| Formula | Symmetry | System | Functional | Remark | Result |
|---|---|---|---|---|---|
| monoclinic InGaZnO4 | P2/m, #10 | Hf_In-Va_O associate, ordered cation arrangement, In site coordinated by 6 O (mean bond 2.19 Å), O site coordinated by 1 Ga + 3 In (mean bond 2.15 Å), magnetization 0 μB in the +3 charge state and 1 μB in the +2 charge state | DD-r2SCAN | one charge is never the lowest (negative U); the pair isn't bound at some charges | triple donor level (2+/3+) above Ev 3.31 eV; triple donor level (2+/3+) below Ec 0.77 eV |
| silylated SiO2 (α-cristobalite, (101) face) with 2.4 –OSi(CH₃)₃ and 2.4 residual OH per nm² | - | O atom (in O2; bonded to O, and to Si of the surface) of reacted O2 (turned into CH3O2 (with CH3 from the slab, on Si)), θ = 0.61 nm⁻² | r2SCAN+rVV10 | one of several forms of this termination; other products may be lower | r(O-O) 1.47 angstrom; adsorbate–surface O–Si bond length 1.68 angstrom; height along the surface normal, measured from the adsorbate-free slab's topmost heavy atom -1.0 angstrom |
| amorphous TiO2 with 4.1 OH per 100 Å² of surface | - | reaction OH* + Hacac → acac* + H2O (Hacac = acetylacetone (enol)), surface cell area 1.46 nm² | optB88-vdW//r2SCAN+rVV10 | r2SCAN+rVV10 missed its lab check on barriers; one patch of a glass that a learned potential made | activation energy from the adsorbed state 0.01 eV; ETS relative to the separated reactants -1.18 eV |
| gas-phase dissociative ionization e⁻ + nPrCHO → CH2CH2CHO + CH3⁺ + 2 e⁻ | - | parent molecule: butanal | ωB97M-V//ωB97X-D3(BJ) | - | thermochemical reaction threshold ΔE(0 K) 13.52 eV |